Simulation summary

- BeHgSi2As4 in I-4: SCAN directionally averaged hole effective mass (harmonic mean) 0.183 m_e
- MnRu3Ge4 in R3: PET-OMat-S (machine-learned potential) bulk elastic modulus 147 GPa
- CdSeTe2Zn2 in P3m1, +1.5% uniaxial strain along [11-20]: WC volume per atom 28.0 Å3/atom
- Al3C4Mo in R-3m, on the lattice of Ti3MoC4: PBEsol electronic density of states near the Fermi level (within about 0.2 eV) 0.412 states/eV per atom, GH 93.91 GPa, Young's modulus (Voigt–Reuss–Hill average) 244.2 GPa, single-crystal elastic constant C11 344.5 GPa, single-crystal elastic constant C12 138.7 GPa, single-crystal elastic constant C13 120.1 GPa
- N3NbTaV in P3m1: r2SCAN volume per atom 10.1 Å3/atom
- Ba3Pt4Sc in P4/mmm: PBEsol single-crystal elastic constant C33 127.8 GPa, single-crystal elastic constant C44 19.05 GPa, VRH Poisson's ratio 0.343, polycrystalline longitudinal sound velocity 3.079 km/s, shear sound speed (polycrystalline) 1.506 km/s, Debye temperature derived from elastic moduli 175.1 K
- NiO8Pt3 in P-3m1: r²SCAN+rVV10 electron band mass 1.91 m_e
- AsCaFePRh in Imm2, +2.25% shear strain between [010] and [001]: PBEsol+DMFT largest persistent d-electron local moment in the paramagnet 0.342 μB, largest instantaneous d-electron local moment 1.771 μB, mass enhancement factor 1.284
- Br6KPb2Tl in R3: HSE06 heat of formation -1.22 eV/atom
- brownmillerite Sr2In2O5 in Ima2, -0.8% biaxial strain in the (100) plane: SevenNet-l3i5 (machine-learned potential) strain energy per atom 0.957 meV atom⁻¹, average in-plane stress (tensile positive) -1.191 GPa
- AlB4P5 in Imm2: HSE06 (remark: doubtful: it includes the strain energy of another functional's geometry) heat of formation -0.38 eV/atom
- AgGaOS in P2_1/c: GAM directionally averaged hole effective mass (harmonic mean) 1.262 m_e, optical transition energy (median) 5.792 eV